Q: What does DFT (r2SCAN) give for an In atom (bonded to 5 O; 3.61 Å from the defect) at an O vacancy (charge +2; the missing O was bonded to 1 In and 2 Ga; nearest metals In at 2.1 Å, Ga at 2.6 Å, Ga at 2.6 Å, In at 3.3 Å and Zn at 3.4 Å) in underdense amorphous InGaZnO₄ of density 5.53 g/cm³ (remark: such values missed their lab check, which had only other elements; a learned potential made the glass; the sign means little, as η is near 1)?
A: The quadrupole coupling C_Q of ¹¹⁵In is 164 MHz and the field-gradient asymmetry η is 0.97.